Compound, Case, Functional, Rh–H distance (bond broken in the reaction) [Å], Rh-H MBO (bond broken on reaction), O–H distance (bond formed in the reaction) [Å], Oxygen-hydrogen bond order from Mayer analysis for the bond that the reaction forms
product complex for the gas-phase abstraction reaction RhH(PF3)4 + O → Rh(PF3)4 + OH, S = 1, ωB97X-D3(BJ), 3.41, 0.00, 0.98, 0.96